Simulation summary

a collision-limit estimate on PBE0-D3(BJ) run on gas-phase reaction Si(NMe2)(OH)3 → Si(OH)3 + NMe2 (remark: not checked against measurements) finished: log10 of the upper-bound first-order rate constant (s⁻¹) in the high-pressure limit at 200 °C = -24.7, log10 of the upper-bound first-order rate constant (s⁻¹) in the high-pressure limit at 300 °C = -16.9, log10 of the upper-bound first-order rate constant (s⁻¹) in the high-pressure limit at 400 °C = -11.5